DFT results

We ran DD-PBE0 on r²SCAN geometries on an extra Mo atom in hydrogenated amorphous silicon nitride (SiN:H) with 20% H (mean over cells' lowest sites) (remark: not checked against measurements; the glass is a bond-switching model) and found that its E(+2/+1) - E_VBM is 1.93 eV.

When W_i in cubic boron monophosphide is calculated with DD-RSH-CAM (remark: a lower state may be missing; this method missed its lab check), the q_min (lowest stable charge state) is 0.00 e.

When the Al_Zn–V_Zn pair in indium gallium zinc oxide (InGaZnO4) (space group P2/m) (Ga and Zn ordered in rows, charge 0, spin 1/2, about C1 symmetry, nucleus: Zn with 4 O at 1.97 to 2.00 Å, 2.0 Å from the atom with the most spin) is calculated with r²SCAN on HSE06 geometries (remark: this charge is never the stable one; the isotropic part lacks core polarization), the isotropic part of the zinc-67 hyperfine coupling is -15.8 MHz and the axial component (A∥ − A_iso)/2 of the ⁶⁷Zn hyperfine tensor is -1.50 MHz.

When an N atom (bonded to 2 C and Hf, and to Ru of the surface) of intact adsorbed HfCp(NMe2)3 on Ru(0001), with a quarter layer of O in hcp hollows (2×2) (coverage 0.99 per nm²) is calculated with PBEsol ΔSCF on r²SCAN+rVV10 geometries (remark: not checked against measurements), the N 1s binding energy shift with respect to N bound to 2 C and one Hf in gaseous CpHf(NMe2)3 after addition of the adsorbate-free surface's work function is 0.39 eV.